Calculated properties

r2SCAN gives Ti$_{6}$HfNb$_{2}$In$_{3}$ (#65) a lowest optical phonon at the zone centre (negative if imaginary) of 34.58 cm⁻¹. r²SCAN+D3(BJ)-ATM predicts that Sc$_{2}$ZnO$_{4}$ (#160) has a lowest optical phonon at the zone centre (negative if imaginary) of 96.65 cm⁻¹, a mean electronic relative permittivity of 4.145, a long-wavelength refractive index (mean over directions) of 2.036 and a birefringence (extraordinary less ordinary index) of -0.050. GFN1-xTB (tight binding) gives In$_{5}$P$_{2}$As$_{3}$ (#8) (at 1.5 GPa) a lowest optical phonon at the zone centre (negative if imaginary) of 17.41 cm⁻¹. r2SCAN predicts that Zn7S3Te4 (Imm2) (+3% shear strain between [001] and [100]) has a lowest optical phonon at the zone centre (negative if imaginary) of 38.03 cm⁻¹. PBEsol gives CsInS$_{2}$ (#15) (on the lattice of CsGaS2) a lowest optical phonon at the zone centre (negative if imaginary) of 41.12 cm⁻¹, a mean electronic relative permittivity of 4.386 and a long-wavelength refractive index (mean over directions) of 2.094. GAM gives hexagonal GaN (+1% biaxial strain in the (10-10) plane) a lowest optical phonon at the zone centre (negative if imaginary) of 129.9 cm⁻¹, a mean electronic relative permittivity of 6.015 and a long-wavelength refractive index (mean over directions) of 2.453. Experiment gives unstrained GaN (wurtzite, P63mc) an electronic permittivity of 5.2 (averaged over three Cartesian directions) and a refractive index of 2.5 (298 K, near band gap energy). rev-vdW-DF2 predicts that L12 Pt$_{3}$Ge (#221) has a lowest optical phonon at the zone centre (negative if imaginary) of 54.27 cm⁻¹. PBEsol gives KTaO$_{3}$ (#148) (remark: doubtful) a lowest optical phonon at the zone centre (negative if imaginary) of 94.91 cm⁻¹. r2SCAN predicts that Au$_{3}$TaSe$_{4}$ (#215) has a lowest optical phonon at the zone centre (negative if imaginary) of 25.44 cm⁻¹. HSE06 gives L10 VIr (#123) (+5.4% shear strain between [110] and [001]) a lowest optical phonon at the zone centre (negative if imaginary) of 158.6 cm⁻¹. PBEsol predicts that LiNbIrIn (#216) has a lowest optical phonon at the zone centre (negative if imaginary) of 171.0 cm⁻¹ and a birefringence (extraordinary less ordinary index) of 0.000. r2SCAN gives GaAl$_{6}$P$_{4}$As$_{3}$ (#160) (+1% biaxial strain in the (11-20) plane) a lowest optical phonon at the zone centre (negative if imaginary) of 47.45 cm⁻¹. r2SCAN gives KAgF2 (P63/mmc) (+3% biaxial strain in the (11-20) plane, other dimensions held) a lowest optical phonon at the zone centre (negative if imaginary) of -27.18 cm⁻¹, a mean electronic relative permittivity of 2.499 and a long-wavelength refractive index (mean over directions) of 1.581. PBEsol gives RbAgAsCl$_{6}$ (#5) a lowest optical phonon at the zone centre (negative if imaginary) of 25.68 cm⁻¹. LDA gives Hf$_{3}$Se$_{2}$ (#139) a lowest optical phonon at the zone centre (negative if imaginary) of 73.13 cm⁻¹. PET-OMAD-S (machine-learned potential) gives Nb$_{3}$W$_{5}$ (#25) a lowest optical phonon at the zone centre (negative if imaginary) of 109.7 cm⁻¹. r2SCAN gives WSe$_{3}$ (#204) a lowest optical phonon at the zone centre (negative if imaginary) of 76.06 cm⁻¹. PET-OMAD-S (machine-learned potential) gives Ti$_{2}$GaGe$_{3}$ (#38) (+2.4% biaxial strain in the (001) plane) a lowest optical phonon at the zone centre (negative if imaginary) of 89.20 cm⁻¹. r2SCAN gives MgNb$_{2}$O$_{6}$ (#12) a lowest optical phonon at the zone centre (negative if imaginary) of -90.87 cm⁻¹, a mean electronic relative permittivity of 4.124 and a long-wavelength refractive index (mean over directions) of 2.031. SevenNet-0 (machine-learned potential) gives magnetite (Fe$_{3}$O$_{4}$) (#227) (-1.5% uniaxial strain along [001]) a lowest optical phonon at the zone centre (negative if imaginary) of -427.1 cm⁻¹. r2SCAN predicts that PbSiTeO6 (P312) has a lowest optical phonon at the zone centre (negative if imaginary) of 81.59 cm⁻¹, a mean electronic relative permittivity of 3.919, a long-wavelength refractive index (mean over directions) of 1.980 and a birefringence (extraordinary less ordinary index) of -0.004. PBEsol predicts that Sr$_{2}$Sc$_{2}$O$_{5}$ (#12) (at 5 GPa) has a lowest optical phonon at the zone centre (negative if imaginary) of 122.2 cm⁻¹, a mean electronic relative permittivity of 4.318 and a long-wavelength refractive index (mean over directions) of 2.078. HISS predicts that spinel Mg$_{2}$GeO$_{4}$ (-1.5% uniaxial strain along [001]) has a lowest optical phonon at the zone centre (negative if imaginary) of 213.2 cm⁻¹. PBEsol gives Cu$_{3}$Sn$_{4}$ (#12) a lowest optical phonon at the zone centre (negative if imaginary) of 67.66 cm⁻¹.